HSEsol run on Ba3Tb2O5Cl2 (I4/mmm), +2.4% biaxial strain in the (110) plane (remark: doubtful: the k-points may have missed a band edge, or a crossing of bands) finished: calculated band gap E_g = 3.45 eV
HSE06+D3 run on face-centered cubic argon finished: average volume per atom = 42.5 Å³ per atom
vdW-DF-cx run on orthorhombic Co4PtPdNi2 (Cmmm, No. 65), at 10 GPa finished: D(E) averaged from about 0.2 eV below to about 0.2 eV above E_F = 1.091 states/eV per atom, spin polarisation near the Fermi level = -70.85 %, largest atomic spin magnetic moment = 1.686 μ_B
PBEsol+DMFT run on β-MnO2 (P42/mnm), -0.75% biaxial strain in the (001) plane finished: maximum long-time d-shell magnetic moment in the paramagnetic phase = 2.890 μ_B, maximum instantaneous local moment of a d shell = 3.097 μ_B
r²SCAN run on orthorhombic MgCd2Hg2Te5 (Imm2, No. 44) finished: cell parameter a = 4.639 Å, lattice constant b = 4.640 Å, c-axis lattice parameter = 32.60 Å, crystallographic density D_x = 6.098 g/cm3, mean nearest-neighbor separation = 2.828 Å
rev-vdW-DF2 run on tetragonal NaCuBi2O2S2 (P-4m2, No. 115) finished: softest optical mode frequency at q = 0 (negative if unstable) = -54.28 cm-1, strong optical absorption onset E_onset at 10 μm⁻¹ = 2.030 eV, reflectance (589 nm) = 37.80 %, real part of the complex refractive index at 589 nm = 4.077, Im(ñ) at 589 nm = 0.665, real part of the complex refractive index at 193 nm = 1.584
WC run on tetragonal Ba4SbTe2Br (I4/mmm, No. 139) finished: calculated band gap E_g = 0.46 eV
EAM (force field) run on orthorhombic Mo2WPt6Cu3 (Cmmm, No. 65), -2% biaxial strain in the (001) plane finished: strain energy per atom = 4.668 meV atom⁻¹, mean in-plane stress σ_∥ (positive = tensile) = -2.705 GPa
SevenNet-l3i5 (machine-learned potential) run on CuAs2O6 (P-1) finished: Hill shear modulus = 12.84 GPa, Young's modulus (Voigt–Reuss–Hill average) = 32.42 GPa, Poisson's ratio (Voigt–Reuss–Hill average) = 0.262, longitudinal acoustic velocity (polycrystalline average) = 3.282 km s⁻¹, transverse acoustic velocity v_T in polycrystalline form = 1.863 km s⁻¹, Debye characteristic temperature from elastic data = 247.8 K
PBEsol run on MnPt7 (I4/mmm) finished: average volume per atom = 14.8 Å³ per atom
r²SCAN run on orthorhombic V2Pt3 (Cmcm, No. 63) finished: average volume per atom = 14.3 Å³ per atom
SevenNet-l3i5 (machine-learned potential) run on rhombohedral LiNaPb2Cl6 (R3, No. 146) finished: formation enthalpy = -1.45 eV/atom